H<sub>3</sub>O⁺-mediated Si–N bond hydrolysis in Si(NH<sub>2</sub>)<sub>3</sub>–NHSi(CH<sub>3</sub>)<sub>3</sub> (SiCN cluster model) in aqueous solution, associative attack at 1 molar etchant, with 3 more water molecules included explicitly by PBE0-D3(BJ)/SMD//B3LYP-D4 (remark: this method missed its lab check; in ωB97M-V/SMD it lies below a neighboring minimum, so is no barrier from that side) -> TS4 Gibbs energy ΔG referenced to the separate reactants at 25 °C (transfer of hydrogen) -50.5 kJ mol⁻¹
AlMe3 adsorbed on bare θ-TaN(0001), ending in Ta, molecular adsorbate, areal density 1.12 nm⁻² by rev-vdW-DF2 (remark: the same calculation in r2SCAN+rVV10 missed its lab check; the surface is metastable, as it has a lower form; at best metastable, as a reacted form is lower in r2SCAN+rVV10) -> energy of adsorption from one-half of an isolated hexamethyldialuminum molecule -1.74 eV
second transition state in the aqueous cleavage of the Si-H bond of Si(GeH3)F2-H (a cluster model of SiGe) by F⁻, 3 further explicit waters, etchant at 1 mol/L, associative path; at this point: Si-O forms and Si-F breaks by ωB97M-V/SMD//B3LYP-D4 -> WBI(Si–H_leaving) 0.86, IAO atomic charge at the Si centre 1.35 e, IAO partial charge of the leaving hydrogen atom -0.20 e, Wiberg index of the developing Si···O bond 0.03
monoclinic HfO<sub>2</sub> (space group P2<sub>1</sub>/c, No. 14), point defect Vac<sub>Hf</sub>, charge -1, spin 1/2, about C1 symmetry, nucleus: Hf with 7 O at 2.05 to 2.24 Å, 5.77 Å from the atom with the most spin by HSE (remark: the state is in doubt; the isotropic part lacks core polarization) -> ¹⁷⁷Hf principal hyperfine coupling constant (smallest in magnitude) 0.97 MHz, ¹⁷⁷Hf principal hyperfine coupling constant (middle by magnitude) 0.98 MHz, largest-magnitude principal value of the ¹⁷⁷Hf hyperfine tensor 1.25 MHz
manganese-doped HfO<sub>2</sub> in the polar Pca2_1 phase, Mn on 6.25% of cation sites with compensating V_O on 3.12% of O sites, zero stress, single Hf<sub>30</sub>Mn<sub>2</sub>O<sub>62</sub> SQS cell, homogeneous polarization switching with polar and spacer layers interchanged by HSE06 on r2SCAN+rVV10 geometries -> calculated band gap (at the transition state) 4.05 eV
monoclinic Ga<sub>2</sub>O<sub>3</sub>, point defect Fe<sub>Ga</sub>, Wyckoff letter i, multiplicity 4, bonded to 6 O, mean bond length 2.00 Å by HSE -> minimum Fe–O interatomic distance in charge state +2 1.81 Å, displacement of Fe from the lattice site in charge state +2 0.02 Å, minimum Fe–O interatomic distance in charge state +1 1.84 Å, displacement of Fe from the lattice site in charge state +1 0.05 Å, minimum Fe–O interatomic distance in charge state 0 1.95 Å, displacement of Fe from the lattice site in charge state 0 0.04 Å
bare, unpassivated (10-10) AlN by PBEsol ΔSCF on r2SCAN+rVV10 geometries (remark: its lab check passed, but had no case like this; its calibration, in a metal, may not carry over) -> binding energy E<sub>b</sub> of the 2p3/2 level of interior aluminum approximately 4 Å deep (with respect to the vacuum level, aligned to one measured peak) 77.48 eV
pair of neutral Y and Tc atoms in vacuum, state: lowest found, energy reference: free atoms by scalar-relativistic PBE0 (remark: not checked against measurements) -> interatomic potential energy U(r) at r = 0.7 Å 820.3 eV, interatomic potential energy U(r) at r = 0.8 Å 502.8 eV, interatomic potential energy U(r) at r = 0.9 Å 305.2 eV, interatomic potential energy U(r) at r = 1 Å 184.0 eV, interatomic potential energy U(r) at r = 1.1 Å 111.1 eV, interatomic potential energy U(r) at r = 1.2 Å 66.79 eV
free-standing (100) slab of polar orthorhombic (Pca21) Hf<sub>0.5</sub>Zr<sub>0.5</sub>O<sub>2</sub> with 6 cation layers, P ∥ c, alt. Hf/Zr planes, O swapped for NH on both sides, 1 per side per 26 Å² by r2SCAN+rVV10 (remark: the same calculation in HSE06 missed its lab check; sensitive to the arrangement of H; the k-mesh can miss a band edge) -> ionization energy from the bulk VBM at the positive polar surface 6.72 eV, IP (bulk VBM, P⁻ surface) 6.93 eV
oxygen vacancy near the interface between amorphous Al<sub>2</sub>O<sub>3</sub> and ZnO(11-20), 0.5 Å into the amorphous Al2O3 from interface 1, total charge +2, reaction: H in the O vacancy + H on a nearby anion → the vacancy + H2 by r2SCAN + transition-state theory with a kT/h prefactor (remark: one path at one site in one model; the products have a lower arrangement; not checked against measurements) -> log10 k<sub>r</sub> (s⁻¹, ZPE-corrected, T = 125 °C) 9.9, log10 k<sub>r</sub> (s⁻¹, ZPE-corrected, T = 400 °C) 11.4
I-transfer step from adsorbed BI<sub>3</sub> to the Cu(111) surface, BI<sub>3</sub>* → BI<sub>2</sub>* + I* by harmonic transition-state theory on RPBE//rev-vdW-DF2 -> log₁₀ of the forward rate constant k<sub>f</sub> (s⁻¹) at 200 °C 12.5, log₁₀ of the forward rate constant k<sub>f</sub> (s⁻¹) at 300 °C 12.5, log₁₀ of the forward rate constant k<sub>f</sub> (s⁻¹) at 400 °C 12.5, common logarithm of the rate constant of the back reaction in s⁻¹ per site, at 300 °C and unit coverages 7.8, log10 of the probability of reaction per surface impingement from the gas at 300 °C -1.4
pair of neutral Tc and Au atoms in vacuum, state: lowest found, energy reference: free atoms by scalar-relativistic PBE0 (remark: not checked against measurements) -> interatomic potential energy U(r) at r = 1.5 Å 26.68 eV, interatomic potential energy U(r) at r = 1.6 Å 16.75 eV, interatomic potential energy U(r) at r = 1.8 Å 5.729 eV, interatomic potential energy U(r) at r = 2 Å 0.702 eV, interatomic potential energy U(r) at r = 2.2 Å -1.486 eV
H-transfer step from adsorbed NH<sub>3</sub> to the Ir(211) surface, NH<sub>3</sub>* → NH<sub>2</sub>* + H* by r2SCAN+rVV10//rev-vdW-DF2 (remark: the same calculation in rev-vdW-DF2 missed its lab check) -> reaction barrier measured from the adsorbed reactant 0.90 eV, E<sub>TS</sub> relative to the gas-phase reactant -0.73 eV
amorphous In-Zn oxide (In:Zn = 1:2), In atom (bonded to 5 O; 3.98 Å from the defect) at an O vacancy holding one H (charge +1; as H on metal; the missing O was bonded to 1 In and 3 Zn; nearest metals Zn at 1.6 Å, Zn at 2.3 Å, In at 2.3 Å, Zn at 2.9 Å and Zn at 3.6 Å) by HSE06 on r2SCAN geometries (remark: such values missed their lab check, which had only other elements; a learned potential made the glass; includes a lasting rearrangement of the glass) -> ¹¹⁵In NMR quadrupolar coupling parameter C_Q 213 MHz
La-doped wurtzite Al<sub>0.75</sub>Sc<sub>0.25</sub>N with La on 8.33% of cation sites, (0001) film, -3% biaxial strain, Al<sub>32</sub>Sc<sub>12</sub>La<sub>4</sub>N<sub>48</sub> SQS cell, homogeneous polarization switching via the h-BN-like structure by GGA-PBEsol (remark: not checked against measurements) -> energy barrier to polarisation reversal, ΔE<sub>b</sub> 442.6 meV per formula unit, end-point energy difference of the switching path (final minus initial) at fixed dopant arrangement 16.2 meV per formula unit, switched charge density along c divided by two (P<sub>s</sub>) 126.3 μC/cm²
gas-phase ion-pair formation e⁻ + Ir(MeCp)(CO)2 → Ir(MeCp)(CO)⁻ + CO⁺ + e⁻ by PBE0-D3(BJ)//ωB97X-D3(BJ) (remark: not checked against measurements) -> 0 K thermochemical threshold energy 15.55 eV